Computed values

tetragonal bismuth oxide bromide (space group #129), ε<sub>biax</sub> = -3% in the (001) plane by PET-OMAD-S+D3(BJ) (machine-learned potential) (remark: doubtful: it relaxed to a cell whose proportions differ from the given one's by over 8%) -> elastic strain energy 16.09 meV/atom, average in-plane stress (tensile positive) -4.352 GPa
Fe7 Ga1 (space group #139) by HSE (remark: doubtful) -> formation energy from the elements -0.07 eV per atom
As1 Br1 C1 (space group #160), ε<sub>biax</sub> = -1.5% in the (0001) plane by HSE06+D3 -> cell parameter a 6.880 Å, c-axis lattice parameter 7.200 Å, calculated density 2.816 g/cm^3, average nearest-neighbor distance 1.698 Å, min. As–1NN distance 1.656 Å, distance from arsenic to the furthest atom in its first coordination sphere 1.656 Å
mercuric telluride (space group #216), (110) in-plane biaxial strain of -3%, no out-of-plane cell relaxation by Stillinger-Weber (force field) -> elastic strain energy 18.85 meV/atom, average in-plane stress (tensile positive) -3.146 GPa
Ge1 In2 Sn5 Ti4 (space group #8) by PET-OMat-S (machine-learned potential) -> polycrystalline shear modulus in the Voigt-Reuss-Hill approximation 40.71 GPa, E<sub>Hill</sub> 104.8 GPa, Poisson's ratio (Voigt–Reuss–Hill average) 0.287, longitudinal wave speed c<sub>L</sub> in a polycrystal 4.346 km s⁻¹, transverse sound velocity v<sub>t</sub> of the polycrystalline aggregate 2.373 km s⁻¹, Debye temperature from elastic constants 286.5 K
Ga1 Pb1 Si1 Y1 (space group #123) by SevenNet-l3i5 (machine-learned potential) -> frequency of the lowest Γ-point optical mode (negative values denote imaginary frequencies) 30.31 cm-1
B2 Ce1 Ni3 (space group #191) by PET-OMat-S (machine-learned potential) -> polycrystalline shear modulus in the Voigt-Reuss-Hill approximation 77.55 GPa, E<sub>Hill</sub> 201.8 GPa, C<sub>11</sub> 282.2 GPa, C<sub>12</sub> 129.4 GPa, C<sub>13</sub> 118.9 GPa, C<sub>33</sub> 232.7 GPa
palladium monotelluride (space group #216) by PET-OMAD-S (machine-learned potential) -> bulk elastic modulus 83 GPa